Computed values

At the HSE level, monoclinic Al$_2$SeSCl$_2$ [Cm] shows a calculated smallest direct gap of 4.61 eV and a calculated electronic band gap E$_g$ with SOC included of 4.50 eV.
At the HSE level, tetragonal Rb$_4$Ru$_2$OCl$_{10}$ [I4/mmm] shows a calculated smallest direct gap of 1.61 eV and a calculated electronic band gap E$_g$ with SOC included of 1.55 eV.